Simulation summary

| compound | symmetry | case | functional | surface energy [J/m²] |
|---|---|---|---|---|
| Hf4NbGe4(1 0 0) surface | Pnma | - | DFT-r2SCAN | 1.98 |
| MgAg5Zn4(1 0 5) surface | P4/mmm | - | DFT-r2SCAN | 0.97 |
| SrCaSi | Pnma | (102) surface | DFT-r2SCAN | 0.79 |
| Mg3ZnTe4(1 0 0) surface | P-43m | - | r2SCAN+rVV10 | 0.62 |
| Sc2OsIr(1 1 0) surface | Fm-3m | - | DFT-r2SCAN | 2.27 |
| Ca3InN3 | P63/m | (0001) surface | DFT-r2SCAN | 0.63 |
| Ag2CdGeS4(1 0 3) surface | I-4 | - | r2SCAN+rVV10 | 0.61 |
| Fe6Ge2Si(20-21) surface | P-62m | - | DFT-r2SCAN | 1.66 |
| CaSn2O5(1 0 0) surface | Pbam | - | DFT-r2SCAN | 0.97 |
| Ba2(CN2)Cl2(0 0 1) surface | C2/m | - | DFT-r2SCAN | 0.22 |
| Ag3SbSe4(1 1 0) surface | Pmn21 | - | r2SCAN+rVV10 | 0.32 |
| La3Sb2O(1 0 1) surface | Pnma | - | r2SCAN+rVV10 | 0.84 |